- CuGdSb$_{2}$ (P4/nmm): r2SCAN meta-GGA N_5d(E$_{F}$) of Gd in states/(eV·Gd atom) 0.22, N_4f(E$_{F}$) of Gd in states/(eV·Gd atom) 0.071, N_3d(E$_{F}$) of Cu in states/(eV·Cu atom) 0.098, N_5s(E$_{F}$) of Sb in states/(eV·Sb atom) 0.024, N_5p(E$_{F}$) of Sb in states/(eV·Sb atom) 0.35